* CuAu-type BiLi, (110) face, thickness t = 7.1 Å: r2SCAN+SOC density of states within about 0.2 eV of the Fermi level 0.482 states/eV per atom
* Sc4AsTe3 (Cmmm): HSE06 density of states within about 0.4 eV of the Fermi level 0.430 states/eV per atom
* TaWCr2 (Fm-3m), (110) surface, 6.4 Å film: rev-vdW-DF2 (remark: doubtful: it includes the strain energy of another functional's geometry) surface energy 3.45 J/m²
* MgIn2Se4 (I-42m): PBEsol volume 27.7 Å³ per atom
* ZnC4H2O4 (C2/c): BLYP+U computed widest gap near the Fermi level 3.368 eV, computed gap between filled and empty levels 3.368 eV
* YRhBC (P4/nmm), Si substituting for C, 1 in 8: r2SCAN+D3(BJ)-ATM (remark: doubtful) substitution energy 0.26 eV
* Al6PtRh5 (C2/m), Pb_Al (next to 6 Al, 2 Pt and 6 Rh), 1 out of 18: HSE06 density of states within about 0.4 eV of the Fermi level 0.198 states/eV per atom
* VZnInF6 (P312), (11-20) face, thickness t = 10.7 Å: PBEsol+U electron affinity 4.11 eV
* NbWMo2C2 (P21), (001) surface, 6.1 Å film: r2SCAN density of states within about 0.2 eV of the Fermi level 0.694 states/eV per atom
* Cu2Pt9Mo (P4/mmm), neutral Pt_Cu, pure-element reservoirs, 48-atom supercell: PBEsol defect formation energy 0.53 eV
* Cs2LiMnH6 (P-3m1), O substituting for H, 16.7% O: PBEsol+U net spin moment of the cell 3 μB, largest spin moment on one atom 2.287 μB
* TaNb2WSe8 (Imm2): HSE06+D3(BJ) (remark: doubtful: the cell's symmetry or starting geometry may have kept it from a lower structure) density of states within about 0.4 eV of the Fermi level 0.466 states/eV per atom
* TaPd5Al (P4/mmm), neutral Pd-on-Ta antisite, 28-atom cell, from the pure elements: MS1 (remark: doubtful: it includes the strain energy of another functional's geometry) defect formation energy 1.68 eV
* Pt7Cu (Fm-3m), Sc substituting for Pt (next to 12 Pt), 1 in 28: r2SCAN lattice constant a 7.819 Å, mean distance from the doped site to its 12 nearest neighbours 2.753 Å, change in volume per atom 0.528 %
* Fe4RuZr5 (P4/mmm), (101) face, thickness t = 9.3 Å: PBEsol work function 3.90 eV
* ZnAgSr2 (P4/mmm): r2SCAN energy of formation -0.19 eV per atom
* Pt8Y2P (Cm), neutral V_Pt (site 2 of 5), pure-element reservoirs, 33-atom supercell: PET-OMAD-S (machine-learned potential) defect formation energy 1.63 eV
* lanthanum bromide, (0001)-oriented film, thickness ≈ 11 Å: HSEsol computed smallest direct gap 4.530 eV
* CaCuBi2 (P4/nmm), Sn substituting for Bi (8-fold site), 1 in 16: r2SCAN+SOC (remark: doubtful: it includes the strain energy of another functional's geometry) substitution energy 0.22 eV
* Ga2CdSe2Te2 (C2), Sb_Te, 1 out of 10: r2SCAN net spin moment of the cell 1 μB, largest spin moment on one atom 0.328 μB
* Al10Pt4NbTa (Cmmm): PBEsol density of states within about 0.4 eV of the Fermi level 0.413 states/eV per atom, shear modulus (Hill average) 65.24 GPa, Young's modulus (Hill average) 170.8 GPa, highest zone-centre vibration of the computed cell 402.0 cm⁻¹, Poisson's ratio (Hill average) 0.309, longitudinal speed of sound in a polycrystal 5.100 km/s
* AuBa2O2Br (R-3m), (11-20) face, thickness t = 6.4 Å: SCAN+rVV10 (remark: doubtful: it includes the strain energy of another functional's geometry) surface energy 0.61 J/m²
* Pb3Sn3S4Se2 (P-1), Al substituting for Sn (next to 3 S and 3 Se), 1 in 9: TM (remark: doubtful: it includes the strain energy of another functional's geometry) substitution energy 0.04 eV
* Sn3HfO8 (P2): HSE06 computed widest gap near the Fermi level 4.164 eV, computed gap between filled and empty levels 4.164 eV